monoclinic HfO2 (P21/c), Sc on Hf's site next to Si on Hf's site by DFT-HSE06 (remark: some electrons of Sc_Hf–Si_Hf(-3) may be the host's own; shallow levels aren't counted) => lowest stable q -3 e